DFT results

SiCl4 [I-43m] by DFT (PBEsol) -> calculated smallest direct gap 5.965 eV
Ba3In2As2P2 [#8], +0.75% biaxial strain in the (001) plane by GW (G0W0@r2SCAN) -> calculated band gap 0.7 eV
LaIr2GaSi [I4mm] by DFT (PBEsol) -> bulk modulus 149 GPa
Sr2CoVO6 [Fm-3m] by DFT-LDA (remark: without LO-TO splitting) -> highest zone-center phonon 810 cm⁻¹
HfNbCoSi2 (hafnium niobium cobalt silicide) [#12], -1.5% biaxial strain in the (010) plane by r2SCAN meta-GGA -> lattice constant a 9.479 Å, lattice constant b 3.872 Å, lattice constant c 9.052 Å, density 8.869 g/cm³, mean distance to the nearest neighbour 2.393 Å, shortest distance from Si to its first shell of neighbours 2.220 Å
C4H6N2S2Sn [#59], at 3 GPa by HSE06+D3 -> electron effective mass 0.85 electron masses
GeCSi6 [#35] by HSE06 hybrid DFT (remark: doubtful: it includes the strain energy of another functional's geometry) -> formation energy 0.3 eV per atom
KBrI6 [#166] by DFT (PBEsol) -> onset of strong absorption (10 per μm) 1.483 eV, reflectance at 589 nm 47.12 %, refractive index at 589 nm 3.759, refractive index at 193 nm 2.192, extinction coefficient at 193 nm 1.078
La2CoIr3B4C2 [#115] by BEEF-vdW -> density of states within about 0.4 eV of the Fermi level 0.585 states/eV per atom
Hf3Sn [P63/mmc], on the lattice of Ti3Sn by r2SCAN meta-GGA -> mean distance to the nearest neighbour 2.922 Å, mean distance from the Hf site to its 12 nearest neighbours 2.934 Å
La3AuN3 (lanthanum gold nitride) [#123] by HSE06 hybrid DFT (remark: without LO-TO splitting) -> highest zone-center phonon 603 cm⁻¹
IrSbTe [#14] by r2SCAN meta-GGA -> volume 23 Å³ per atom
Ti6Si2BC [C2/m], +2% biaxial strain in the (001) plane by r2SCAN meta-GGA -> density of states within about 0.2 eV of the Fermi level 0.629 states/eV per atom, energy relative to the unstrained cell 9.806 meV/atom, mean in-plane stress, positive in tension 5.612 GPa
MnPd5As (manganese palladium arsenide) [#123], -3% biaxial strain in the (001) plane by DFT (PBEsol) (remark: not the ground state) -> lattice constant a 3.815 Å, lattice constant c 7.119 Å, density 10.61 g/cm³, mean distance to the nearest neighbour 2.535 Å, shortest distance from Pd to its first shell of neighbours 2.471 Å, longest distance from Pd to its first shell of neighbours 3.140 Å
double perovskite Ba2YNbO6 by DFT-LDA (remark: doubtful) -> electron effective mass 0.64 electron masses
GaBiSe2 [R-3m] by r2SCAN meta-GGA -> volume 26 Å³ per atom